DFT results

Within r²SCAN+rVV10, NaFr2AsI6 in #225 is found to have an average volume per atom of 42 Å³/atom.
Within DFT (r2SCAN), IrCoH6 in #148 (treated as non-magnetic) is found to have an average volume per atom of 6 Å³/atom.